DFT results

| crystal | symmetry | method | remark | heat of formation [eV per atom] |
|---|---|---|---|---|
| CrBN₂ | P6̄m2 | WC | doubtful: it includes the strain energy of another functional's geometry | 0.1 |